{"formula": "C6H4Br2S", "sg": "P2_1/c", "case": "pressure: 1 GPa", "xc": "RS-DDH", "theoretical band gap [eV]": 4.30}
{"formula": "Ga5AlN3P3", "sg": "P3m1", "case": "in the Ga5AlN3As3 lattice", "xc": "HSE06", "theoretical band gap [eV]": 0.00}
{"formula": "IrAuS4", "sg": "P2/m", "case": "+2.25% (001) biaxial strain", "xc": "HSE06", "theoretical band gap [eV]": 1.25}
{"formula": "Li2CdTe2", "sg": "P2_1/m", "xc": "HSE06", "theoretical band gap [eV]": 1.35}
{"formula": "Ti2HfVN4", "sg": "R3m", "case": "-3% (0001) biaxial strain", "xc": "PBEsol+DMFT", "theoretical band gap [eV]": 0.00}
{"formula": "MoCr4Zn", "sg": "F-43m", "xc": "HSE06", "theoretical band gap [eV]": 0.00}
{"formula": "NdMgPO", "sg": "R-3m", "case": "-0.8% biaxial strain in the (11-20) plane", "xc": "HSE06", "theoretical band gap [eV]": 2.56}
{"formula": "Ni3GeSe4", "sg": "Pc", "xc": "HSE06", "theoretical band gap [eV]": 0.00}
{"formula": "Ta3SnC4", "sg": "Pm", "xc": "LAK", "theoretical band gap [eV]": 0.00}
{"formula": "GaNF", "sg": "C2/m", "xc": "LDA", "theoretical band gap [eV]": 1.70}
{"formula": "W4Ru2CoCu", "sg": "Amm2", "xc": "r²SCAN", "theoretical band gap [eV]": 0.00}
{"formula": "HfAlGe", "sg": "Cmcm", "xc": "MS2", "theoretical band gap [eV]": 0.00}